Computed values

Formula; Space group; System; Method; a-axis lattice constant [Å]; Length of lattice vector b [Å]; Unit-cell parameter c [Å]; Density [g/cc]; avg. NN distance r_NN [Å]; Smallest first-neighbour distance of vanadium [Å]
iron vanadium sulfide FeV2S6; C2/m; -1% uniaxial deformation along [010]; r2SCAN+D3(BJ); 14.86; 3.150; 6.904; 3.848; 2.252; 2.179